{"formula": "BaAg₂TiSe₄", "sg": "I222, no. 23", "case": "(010) plane strained biaxially by -3%", "xc": "DFT (PBEsol)", "remark": "doubtful: the gap is so narrow that the bands may be crossed or inverted", "calculated smallest direct gap [eV]": 0.046}
{"formula": "ordered Hf₀.₂₅Zr₀.₇₅Se₂", "sg": "P-3m1, no. 164", "case": "(0001) plane strained biaxially by +1.6%", "xc": "HSE06+D3(BJ)-ATM", "remark": "doubtful: the step to a band edge, which was taken from another method's bands, may not hold here", "calculated smallest direct gap [eV]": 0.879}
{"formula": "ordered GaP₀.₁₂₅As₀.₈₇₅", "sg": "Cm, no. 8", "case": "strained +3.6% in shear between [001] and [010]", "xc": "HSE06@PBE", "calculated smallest direct gap [eV]": 0.871}
{"formula": "magnesium zirconium trioxide (MgZrO₃)", "sg": "Cm, no. 8", "case": "under biaxial strain of -3.6% in the (001) plane, other dimensions fixed", "xc": "HSE06@PBE", "calculated smallest direct gap [eV]": 4.822}
{"formula": "ordered Hf₀.₂₅Zr₀.₇₅O₂", "sg": "Amm2, no. 38", "case": "under biaxial strain of -3% in the (001) plane, other dimensions fixed", "xc": "DFT (PBE)", "calculated smallest direct gap [eV]": 4.417}
{"formula": "Na₂HCl", "sg": "R-3m, no. 166", "case": "(0001) plane strained biaxially by +1%", "xc": "revTPSS", "calculated smallest direct gap [eV]": 4.561}
{"formula": "strontia (SrO)", "sg": "P6₃/mmc, no. 194", "experimental value": "SrO (NaCl type, Fm-3m): smallest direct gap = 5.79 eV (single crystal, 2 K, direct gap at X point)", "xc": "B3PW91", "calculated smallest direct gap [eV]": 5.092}
{"formula": "Mg₂TiGeO₆", "sg": "R3, no. 146", "case": "uniaxial strain ε = -1.6% along [0001]", "xc": "SCAN", "calculated smallest direct gap [eV]": 3.783}
{"formula": "cubic CsPbF3", "sg": "Pm-3m", "case": "+1.5% biaxial strain in the (001) plane", "xc": "mBJ", "calculated smallest direct gap [eV]": 4.019}
{"formula": "InGaS2", "case": "sheet, on the lattice of InGaSe2", "xc": "HSE03", "calculated smallest direct gap [eV]": 1.771}
{"formula": "ordered Hf₀.₇₅Ti₀.₂₅O₂", "sg": "Amm2, no. 38", "xc": "MS2", "calculated smallest direct gap [eV]": 3.288}
{"formula": "arsenic(III) selenide (As₂Se₃)", "case": "2D sheet, -1.2% uniaxial strain along the shortest lattice vector", "xc": "HSE06+D3(BJ)", "calculated smallest direct gap [eV]": 1.396}